First-principles data

Q: What does HISS give for Al5Rh (I4/mcm)?
A: The electronic density of states near the Fermi level (within about 0.4 eV) is 0.207 states/eV per atom.

Task: estimate the DFT (PBEsol) result for Pb substituting for Pt in L12 FePt3 (Pm-3m) (1 in 24) (remark: not the ground state).
Answer: electronic density of states near the Fermi level (within about 0.4 eV) 1.071 states/eV per atom, spin polarisation of the electronic states near the Fermi level -45.73 %, total spin moment per cell 33.47 μB and maximum local spin moment 3.262 μB

Q: What does r2SCAN meta-GGA give for germanium substituting for carbon (Ge_{C}) in AlCo2RuC (P4/mmm) (25% Ge)?
A: The electronic density of states near the Fermi level (within about 0.4 eV) is 0.515 states/eV per atom, the spin polarisation of the electronic states near the Fermi level is -17.22 %, the total spin moment per cell is 7.639 μB and the maximum local spin moment is 1.335 μB.

Task: estimate the N12 result for gallium substituting for tin (Ga_{Sn}) in SnPd6Te2 (Cm) (1 in 4).
Answer: electronic density of states near the Fermi level (within about 0.4 eV) 0.446 states/eV per atom

Task: estimate the DFT (PBEsol) result for AlB3N3As (Pm).
Answer: electronic density of states near the Fermi level (within about 0.4 eV) 0.158 states/eV per atom

Q: What does SOGGA give for gamma-molybdenum monocarbide (P-6m2)?
A: The electronic density of states near the Fermi level (within about 0.4 eV) is 0.234 states/eV per atom.

Q: What does DFT (PBEsol) give for a neutral rhodium vacancy (V_{Rh}) (4-fold site) in Rh6ScAs4 (P-6m2) (33-atom cell)?
A: The electronic density of states near the Fermi level (within about 0.4 eV) is 0.515 states/eV per atom.

Q: What does HISS give for Cd substituting for Cu in Ca2CuN2 (I4/mmm) (1 in 9)?
A: The electronic density of states near the Fermi level (within about 0.4 eV) is 0.321 states/eV per atom.

Task: estimate the BLYP result for Co substituting for Mo in A15 Mo3Al (Pm-3n) (16.7% Co).
Answer: electronic density of states near the Fermi level (within about 0.4 eV) 0.761 states/eV per atom, spin polarisation of the electronic states near the Fermi level 0.25 %, total spin moment per cell 0.679 μB and maximum local spin moment 0.566 μB

Task: estimate the r2SCAN meta-GGA result for lanthanum substituting for calcium (La_{Ca}) in ZnCuPdCa (R3m) (1 in 8).
Answer: electronic density of states near the Fermi level (within about 0.4 eV) 0.401 states/eV per atom

Q: What does rVV10 give for molybdenum substituting for palladium (Mo_{Pd}) in Pd2HfTe6 (P-3m1) (1 in 8)?
A: The electronic density of states near the Fermi level (within about 0.4 eV) is 0.508 states/eV per atom.

Task: estimate the HSE06 hybrid DFT result for nickel substituting for cobalt (Ni_{Co}) in CoTa2Si2 (C2/m) (1 in 6).
Answer: electronic density of states near the Fermi level (within about 0.4 eV) 0.313 states/eV per atom

Q: What does HSEsol give for CuRh5Ti4 (P4/mmm)?
A: The electronic density of states near the Fermi level (within about 0.4 eV) is 0.576 states/eV per atom.

Q: What does DFT (PBEsol) give for Cu substituting for Ga in CoGaSn (F-43m) (1 in 8)?
A: The electronic density of states near the Fermi level (within about 0.4 eV) is 0.696 states/eV per atom.

Task: estimate the DFT-LDA result for As substituting for Ru in Ru2Al3 (I4/mmm) (1 in 10).
Answer: electronic density of states near the Fermi level (within about 0.4 eV) 0.324 states/eV per atom

Task: estimate the HSE06 hybrid DFT result for lanthanum substituting for scandium (La_{Sc}) in Al4TaSc (F-43m) (1 in 4).
Answer: electronic density of states near the Fermi level (within about 0.4 eV) 0.212 states/eV per atom

Task: estimate the r2SCAN meta-GGA result for a neutral Al interstitial in URuAl (P-62m) (27-atom cell).
Answer: electronic density of states near the Fermi level (within about 0.4 eV) 1.033 states/eV per atom, spin polarisation of the electronic states near the Fermi level 32.81 %, total spin moment per cell 14.77 μB and maximum local spin moment 2.147 μB

Q: What does HSE06 hybrid DFT give for Sc substituting for Ti (next to 2 Ir and 6 Ru) in Ti6Ru5Ir (Immm) (1 in 12)?
A: The electronic density of states near the Fermi level (within about 0.4 eV) is 0.193 states/eV per atom.

Q: What does DFT (PBEsol) give for mercury substituting for gallium (Hg_{Ga}) (3-fold site) in Ga6Sr (P4/mmm) (1 in 24)?
A: The electronic density of states near the Fermi level (within about 0.4 eV) is 0.302 states/eV per atom.

Task: estimate the HSE06 hybrid DFT result for silver substituting for titanium (Ag_{Ti}) in B2 RuTi (Pm-3m) (1 in 16).
Answer: electronic density of states near the Fermi level (within about 0.4 eV) 0.253 states/eV per atom

Task: estimate the r²SCAN+rVV10 result for nitrogen substituting for carbon (N_{C}) (3-fold site) in Cr2Y2C3 (C2/m) (1 in 12).
Answer: electronic density of states near the Fermi level (within about 0.4 eV) 0.572 states/eV per atom

Task: estimate the r²SCAN-L result for a neutral Mg-on-Al antisite (4-fold site) in SrMgAl3 (I-4m2) (45-atom cell).
Answer: electronic density of states near the Fermi level (within about 0.4 eV) 0.306 states/eV per atom

Task: estimate the r2SCAN meta-GGA result for germanium substituting for gallium (Ge_{Ga}) in GaZnTi6 (Pm-3) (1 in 4).
Answer: electronic density of states near the Fermi level (within about 0.4 eV) 1.105 states/eV per atom

Q: What does r2SCAN meta-GGA give for a neutral Rh vacancy in Li2CuRhO4 (P2/m) (32-atom cell) (remark: doubtful: the cells may be in different spin or electronic states, so their differences needn't come from the stated change)?
A: The electronic density of states near the Fermi level (within about 0.4 eV) is 0.251 states/eV per atom and the spin polarisation of the electronic states near the Fermi level is -63.65 %.